Calculated properties

PBEsol gives the (001) surface of rock-salt YSb (space group Fm-3m) (15.3 Å film) a N(E) within ~0.2 eV of EF of 0.131 states/eV per atom.
HSE06 predicts that the (110) surface plane of BeSb2Sn (space group I-42d, No. 122) (14.9 Å thick) has a theoretical bandgap of 0.44 eV.
LDA gives a nanosheet of BiFS (space group Pnma, No. 62) (2 layers thick) an E_vac − E_CBM of 4.40 eV.
r2SCAN gives the (100) surface plane of Ge2MnNiY (space group I-4m2, No. 119) (8.0 Å thick) a workfunction of 4.15 eV.
r2SCAN+rVV10 gives a C-for-P substitution (C_P) (9-fold site) in Co6MgP4 (space group P-6m2, No. 187) (1 out of 12) a ΔE_sub of 3.08 eV.
TM gives a nanosheet of Mo2S5Se3Sn2 (space group Cm, No. 8) (2 layers thick) (remark: doubtful) an ionization energy of 5.23 eV.
r2SCAN+D3(BJ)-ATM predicts that the (100) surface plane of perovskite lanthanum titanium trioxide (space group Pnma, No. 62) (8.4 Å thick) has a surface energy γ of 1.47 J/m².
SevenNet-0 (machine-learned potential) gives the (10-11) surface plane of Mg2O8P2Sr (space group P-3, No. 147) (3.9 Å thick) a surface energy γ of 0.54 J/m².
MACE-MPA-0 (machine-learned potential) gives AsAu2PSr2 (space group P-6m2, No. 187) a stiffness matrix element C44 of 27.59 GPa, an isotropic Poisson ratio (VRH) of 0.262, a polycrystalline longitudinal sound velocity of 3.586 km s⁻¹, a polycrystalline shear wave velocity of 2.036 km s⁻¹ and a Debye temperature (elastic) of 232.5 K.
r2SCAN+D3(BJ) gives a nanosheet of Hf2S8SnTi (space group C2/m, No. 12) (2 layers thick) a me* of 0.43 mₑ.
HSEsol gives a Pb-for-Ag substitution (Pb_Ag) in Ag2Al7La3 (space group R-3m, No. 166) (1 out of 8) a N(E) within ~0.4 eV of EF of 0.293 states/eV per atom.
r2SCAN gives BaIn2O4 (space group P21/m) a lattice constant a of 6.379 angstrom, a lattice constant b of 4.352 angstrom and a lattice parameter c of 8.089 angstrom.
PBEsol gives Ru2Si4Zr3 (space group C2/m, No. 12) a lowest zone-centre optic mode frequency (negative when imaginary) of 123.5 1/cm.
LDA gives CuSeY2 (space group R-3m, No. 166) a N(E) within ~0.4 eV of EF of 0.747 states/eV per atom.
WC predicts that Co5Pd (space group P-3m1, No. 164) has a N(E) within ~0.4 eV of EF of 0.997 states/eV per atom, a spin polarization near the Fermi level of -47.99 % and a maximum local spin moment of 1.796 μ_B.
HSE06 gives Al2GaN5Sc2 (space group F222, No. 22) a theoretical bandgap of 3.27 eV.